Calculated properties

Formula; Symmetry; Case; Method; Remark; Result
tetragonal BeSiSb2; I-42d, no. 122; -; PBEsol; -; E_form 0.10 eV per atom
Ta5Nb2MoC8; C2/m; Bi substituting for Ta (site 1 of 4), 1 in 10; HISS; -; electronic density of states near the Fermi level (within about 0.4 eV) 0.267 states/eV per atom
Ni3AgAl4; R3m; (11-20) surface, 4.1 Å film; PBEsol+DMFT; doubtful: the cells may differ in a second way, such as a distortion that only some of them made, so their differences needn't come from the stated change; "largest persistent d-electron local moment in the paramagnet 0.680 μ_B; QP mass enhancement 2.852"
tetragonal CrMnAs; P4/nmm, no. 129; Mg-for-Mn substitution, 1 in every 8 substituted; PBEsol; -; substitution energy 0.08 eV
monoclinic Pt7Ag4; C2/m, no. 12; (001) face, 13.4 Å thick film; PBEsol; -; work function φ 5.55 eV
orthorhombic Zr2TiSnO8; C222, no. 21; -; HSE06; -; volume per atom 13.4 A^3/atom
orthorhombic CsKSiF2Br2Cl2; F222, no. 22; -; LDA; doubtful: it includes the strain energy of another functional's geometry; enthalpy of mixing ΔH_mix from the Fmmm end members Cs2SiF2Br2Cl2 and K2SiF2Br2Cl2 13.36 meV/atom
orthorhombic YCoGe2; Cmcm, no. 63; (100) face, 8.2 Å thick film; r2SCAN; -; electronic density of states near the Fermi level (within about 0.2 eV) 0.719 states/eV per atom
monoclinic Mn2Cl2BrI; Cm, no. 8; -; DD-RSH-CAM; -; "theoretical widest band gap in the vicinity of the Fermi level 4.410 eV; theoretical highest occupied to lowest unoccupied eigenvalue gap 4.410 eV; maximum local spin moment 4.716 μ_B"
L12 Ni3Sn; -; vanadium-for-Ni substitution, 1 in every 24 substituted; r2SCAN; -; "electronic density of states near the Fermi level (within about 0.4 eV) 0.658 states/eV per atom; DOS spin polarization near EF -2.15 %; cell spin magnetic moment 3.458 μ_B; maximum local spin moment 1.598 μ_B"
orthorhombic NaRuO2; Pnnm, no. 58; -; r2SCAN; -; "lattice parameter a 5.218 Å; cell parameter along the b axis 5.398 Å; c-axis lattice parameter 2.809 Å; crystal density 6.551 g cm⁻³; average nearest-neighbour interatomic distance 2.100 Å; avg. distance from Na to its 6 NNs 2.176 Å"
orthorhombic Hf7Zr3; Immm, no. 71; (100) face, 9.6 Å thick film; HSEsol; doubtful: it includes the strain energy of another functional's geometry; surface energy 1.86 J m⁻²